DFT results

Crystal; System; Theory; Remark; W 4f7/2 BE shift from W with 6 bonded F neighbors in WF6 vapor (WF of the adsorbate-free surface added) [eV]
bare NiSi(010), in the setting Pnma, whose b is the shortest axis; "W atom (in F5W; bonded to 5 F, and to Si of the surface) of reacted WF6 (split into F5W (on Si) and F (on Si)), coverage 0.89 per nm²"; RPBE ΔSCF on r2SCAN+rVV10 geometries; "not checked against measurements; the thin slab distorts; the surface is metastable, as it has a lower form; other products may be lower; less sure for a transition metal in a compound"; -6.97